Calculated properties

Hf₄In₂BN [P-3m1] by DFT (PBEsol) → bulk modulus K 131 GPa